Task: estimate the r²SCAN result for a nearest-neighbor Si_Al–C_O pair in sapphire (aluminum(III) oxide) (charge +2, C1 symmetry, atom: the defect's Si, with 5 O and 1 C as neighbours).
Answer: highest single-atom vibrational wavenumber with all other atoms frozen 610 cm⁻¹, Einstein wavenumber along the intermediate principal axis (all other atoms fixed) 507 cm⁻¹ and Einstein wavenumber along the softest principal axis (all other atoms fixed) 456 cm⁻¹

Q: What does r²SCAN give for C on N's site next to O on N's site in BN [F-43m] (charge 0, Cs symmetry, atom: the defect's O, with 4 B as neighbours)?
A: The highest single-atom vibrational wavenumber with all other atoms frozen is 646 cm⁻¹, the Einstein wavenumber along the intermediate principal axis (all other atoms fixed) is 629 cm⁻¹ and the Einstein wavenumber along the softest principal axis (all other atoms fixed) is 588 cm⁻¹.

Q: What does r²SCAN give for a nearest-neighbor O_C–C_Si pair in 4H-carborundum [P63mc, #186] (4H polytype, charge +1, Cs symmetry, atom: the defect's O, with 3 Si as neighbours)?
A: The highest single-atom vibrational wavenumber with all other atoms frozen is 520 cm⁻¹, the Einstein wavenumber along the intermediate principal axis (all other atoms fixed) is 512 cm⁻¹ and the Einstein wavenumber along the softest principal axis (all other atoms fixed) is 406 cm⁻¹.

Q: What does r²SCAN give for Si on Ga's site next to Si on Ga's site in zinc-blende GaP [F-43m] (charge 0, Cs symmetry, atom: the defect's Si with the longer distance to its nearest P, with 4 P and 1 Si as neighbours) (remark: the structure may be metastable in r2SCAN)?
A: The highest single-atom vibrational wavenumber with all other atoms frozen is 395 cm⁻¹, the Einstein wavenumber along the intermediate principal axis (all other atoms fixed) is 391 cm⁻¹ and the Einstein wavenumber along the softest principal axis (all other atoms fixed) is 195 cm⁻¹.

Q: What does r²SCAN give for a nearest-neighbor Sn_Zn–Al_Zn pair in zincite (zinc monoxide) (charge +1, Cs symmetry, atom: the defect's Al, with 4 O as neighbours) (remark: the structure may be metastable in r2SCAN)?
A: The highest single-atom vibrational wavenumber with all other atoms frozen is 521 cm⁻¹, the Einstein wavenumber along the intermediate principal axis (all other atoms fixed) is 510 cm⁻¹ and the Einstein wavenumber along the softest principal axis (all other atoms fixed) is 492 cm⁻¹.

Q: What does r²SCAN give for a nearest-neighbor Ta_Hf–Si_Hf pair in hafnium zirconate [Pc, #7] (polar orthorhombic phase, Hf and Zr in alternate (001) planes, charge +1, C1 symmetry, atom: the defect's Si, with 4 O as neighbours)?
A: The highest single-atom vibrational wavenumber with all other atoms frozen is 631 cm⁻¹, the Einstein wavenumber along the intermediate principal axis (all other atoms fixed) is 604 cm⁻¹ and the Einstein wavenumber along the softest principal axis (all other atoms fixed) is 514 cm⁻¹.

Task: estimate the r²SCAN result for a N_O center in o-hafnium(IV) oxide [Pca21, #29] (charge +3, at a 3-fold site of O, C1 symmetry, atom: the defect's N, with 2 O and 3 Hf as neighbours).
Answer: highest single-atom vibrational wavenumber with all other atoms frozen 802 cm⁻¹, Einstein wavenumber along the intermediate principal axis (all other atoms fixed) 695 cm⁻¹ and Einstein wavenumber along the softest principal axis (all other atoms fixed) 480 cm⁻¹

Task: estimate the r²SCAN result for a nearest-neighbor Sr_Zr–N_O pair in monoclinic zirconium(IV) oxide [P21/c, #14] (charge +3, at a 3-fold site of O, C1 symmetry, atom: the defect's N, with 2 O, 2 Zr and 1 Sr as neighbours).
Answer: highest single-atom vibrational wavenumber with all other atoms frozen 1017 cm⁻¹, Einstein wavenumber along the intermediate principal axis (all other atoms fixed) 942 cm⁻¹ and Einstein wavenumber along the softest principal axis (all other atoms fixed) 430 cm⁻¹

Task: estimate the r²SCAN result for a N_O center in rutile germanium(IV) oxide (charge -1, C2v symmetry, atom: the defect's N, with 3 Ge as neighbours).
Answer: highest single-atom vibrational wavenumber with all other atoms frozen 945 cm⁻¹, Einstein wavenumber along the intermediate principal axis (all other atoms fixed) 791 cm⁻¹ and Einstein wavenumber along the softest principal axis (all other atoms fixed) 377 cm⁻¹

Task: estimate the r²SCAN result for B on Ga's site next to Cu on Ga's site in zinc-blende GaAs [F-43m] (charge -1, Cs symmetry, atom: the defect's B, with 4 As as neighbours) (remark: a nearby empty level may soften the modes too much).
Answer: highest single-atom vibrational wavenumber with all other atoms frozen 501 cm⁻¹, Einstein wavenumber along the intermediate principal axis (all other atoms fixed) 466 cm⁻¹ and Einstein wavenumber along the softest principal axis (all other atoms fixed) 460 cm⁻¹

Q: What does r²SCAN give for a nearest-neighbor Li_i–Pt_Si pair in elemental silicon-I (charge -1, Cs symmetry, atom: the defect's Li, with 1 Pt and 9 Si as neighbours) (remark: the ground state's spin is unsure)?
A: The highest single-atom vibrational wavenumber with all other atoms frozen is 463 cm⁻¹, the Einstein wavenumber along the intermediate principal axis (all other atoms fixed) is 395 cm⁻¹ and the Einstein wavenumber along the softest principal axis (all other atoms fixed) is 394 cm⁻¹.

Q: What does r²SCAN give for Be on Ga's site next to Zr on Ga's site in β-Ga2O3 [C2/m] (charge 0, at a 4-fold site of Ga and a 6-fold site of Ga, C1 symmetry, atom: the defect's Be, with 4 O as neighbours)?
A: The highest single-atom vibrational wavenumber with all other atoms frozen is 688 cm⁻¹, the Einstein wavenumber along the intermediate principal axis (all other atoms fixed) is 572 cm⁻¹ and the Einstein wavenumber along the softest principal axis (all other atoms fixed) is 505 cm⁻¹.

Task: estimate the r²SCAN result for a nearest-neighbor P_Se–O_Se pair in 2H-tungsten(IV) selenide (2H polytype, at the measured lattice, charge 0, C1 symmetry, atom: the defect's O, with 3 W as neighbours).
Answer: highest single-atom vibrational wavenumber with all other atoms frozen 510 cm⁻¹, Einstein wavenumber along the intermediate principal axis (all other atoms fixed) 483 cm⁻¹ and Einstein wavenumber along the softest principal axis (all other atoms fixed) 475 cm⁻¹

Q: What does r²SCAN give for a nearest-neighbor Va_O–Si_Hf pair in hafnium(IV) silicate [I41/amd, #141] (charge -2, C1 symmetry, atom: the defect's Si, with 3 O as neighbours)?
A: The highest single-atom vibrational wavenumber with all other atoms frozen is 334 cm⁻¹, the Einstein wavenumber along the intermediate principal axis (all other atoms fixed) is 304 cm⁻¹ and the Einstein wavenumber along the softest principal axis (all other atoms fixed) is 284 cm⁻¹.

Task: estimate the r²SCAN result for a Be_In center in zinc-blende indium monophosphide (charge -1, Td symmetry, atom: the defect's Be, with 4 P as neighbours).
Answer: highest single-atom vibrational wavenumber with all other atoms frozen 410 cm⁻¹, Einstein wavenumber along the intermediate principal axis (all other atoms fixed) 409 cm⁻¹ and Einstein wavenumber along the softest principal axis (all other atoms fixed) 409 cm⁻¹